Computed values

Q: What does r2SCAN meta-GGA give for La$_2$NiAg$_3$ [Pmm2]?
A: The bare plasma frequency ω$_{pl}$ is 3.99 eV, the r.m.s. Fermi speed is 4.40 ×10⁵ m/s, the ρλ is 14.5 ×10⁻¹⁶ Ω m², the minimum plasma frequency is 3.60 eV, the largest principal plasma frequency is 4.31 eV and the ρ × λ (best axis) is 12.1 ×10⁻¹⁶ Ω m².

Q: What does r²SCAN+rVV10 give for NaTlSe [Pnma]?
A: The average partial charge on sodium by Bader partitioning is 0.84 e, the average partial charge on thallium by Bader partitioning is 0.37 e and the average partial charge on selenium by Bader partitioning is -1.21 e.

Q: What does r2SCAN meta-GGA give for the Mössbauer signal from 99Ru nuclei in Ba$_2$Ru$_2$P$_2$N [C2/m]?
A: The Ru isomer shift relative to Ru metal is -0.25 mm/s, the nuclear quadrupole coupling constant of ruthenium is -0.17 mm/s, the main component V$_{zz}$ of the EFG tensor at Ru is -2.25 ×10²¹ V/m² and the quadrupole asymmetry parameter for ruthenium is 0.54.

Task: estimate the r2SCAN meta-GGA result for YbPt2B [P6222].
Answer: E$_{form}$ -0.99 eV/atom

Q: What does r2SCAN meta-GGA give for LaPt$_2$SbAs [P4/nmm]?
A: The E$_{form}$ is -1.04 eV/atom.

Task: estimate the r2SCAN meta-GGA result for Ba$_6$ON$_2$F$_3$ [C2/m].
Answer: mean Bader atomic volume of barium 27.0 Å^3, mean Bader atomic volume of oxygen 17.0 Å^3, mean Bader atomic volume of nitrogen 19.9 Å^3 and mean Bader atomic volume of fluorine 16.0 Å^3

Q: What does r²SCAN+U give for MgCoF6 [R-3]?
A: The bulk-to-shear modulus ratio is 1.05, the longitudinal sound velocity is 5.03 km/s, the sound velocity v$_T$ (shear mode) is 3.26 km/s, the average acoustic velocity is 3.57 km/s, the characteristic Debye temperature Θ is 476 K and the κ$_L$,min is 1.3 W/m-K.

Q: What does r2SCAN meta-GGA give for Ca$_2$Pd$_3$SnGe$_4$ [P$\bar{4}$m2]?
A: The DOS(E$_F$) is 0.33 per eV per atom.

Q: What does r²SCAN+rVV10 shifted to the HSE06 gap give for Ba$_4$OSe$_2$S [Imma]?
A: The refractive index n$_a$ at 589 nm is 2.27, the refractive index for 589 nm light polarised parallel to the b-axis is 2.29 and the n (E ∥ c, λ = 589 nm) is 2.26.

Q: What does r2SCAN meta-GGA give for the Mössbauer signal from 119Sn nuclei in ordered SrIr$_2$Sn$_{1.5}$Ge$_{0.5}$ [P$\bar{4}$m2]?
A: The site-averaged isomer shift δ$_{IS}$ (CaSnO$_3$ or SnO$_2$ reference) is 1.58 mm/s.

Q: What does r²SCAN+rVV10 give for Rb$_2$PoSe$_4$ [C2/m]?
A: The average partial charge on rubidium by Bader partitioning is 0.80 e, the average partial charge on polonium by Bader partitioning is 0.49 e and the average partial charge on selenium by Bader partitioning is -0.52 e.

Q: What does r2SCAN meta-GGA give for ordered TiGa$_{0.5}$Al$_{0.5}$ [P4/mmm]?
A: The NN Ga–Al separation is 2.79 Å and the Ti–Ti nearest-neighbor distance is 2.79 Å.

Task: estimate the r2SCAN meta-GGA result for Ca$_2$SnN$_2$ [Cmce].
Answer: real part of the dielectric function at 633 nm 7.0 and Im(ε) at 633 nm 1.5

Q: What does r²SCAN+rVV10 give for Sr2ZnSbP [P21/m]?
A: The calculated lowest direct bandgap including spin-orbit interaction is 0.88 eV.

Task: estimate the r²SCAN+rVV10 result for LiOH·H2O [C2/m].
Answer: elastic stiffness constant C$_{11}$ 55.3 GPa, elastic stiffness constant C$_{12}$ 32.9 GPa, elastic stiffness constant C$_{13}$ 24.6 GPa, elastic stiffness constant C$_{22}$ 78.7 GPa, elastic stiffness constant C$_{23}$ 33.6 GPa and elastic stiffness constant C$_{33}$ 56.8 GPa

Task: estimate the r²SCAN+rVV10 shifted to the HSE06 gap result for Cs$_3$Pr$_2$YSe$_6$ [C2/m] (remark: 4f levels left out).
Answer: photon energy at which the direct absorption coefficient reaches 1 μm⁻¹ 3.14 eV, calculated energy difference ΔE (absorption onset minus band gap) 0.55 eV, photon energy at which the direct absorption coefficient reaches 10 μm⁻¹ 3.26 eV, direct optical absorption coefficient α at λ = 589 nm 0.00 per μm and ideal solar cell efficiency η (thickness L = 0.5 μm, direct absorption) 2.8 %